[DFT (r2SCAN)] Cr1 Cu1 Ga1 (P6₃/mmc): density = 7.51 g/cm³, cohesive energy = 3.51 eV/atom, states at Fermi level = 0.471 per eV per atom
[DFT (r2SCAN)] Cr1 Cu2 Se4 Sn1 (Pm): density = 5.99 g/cm³, energy above competing phases = 103 meV/atom, cohesive energy = 3.48 eV/atom, states at Fermi level = 0.35 per eV per atom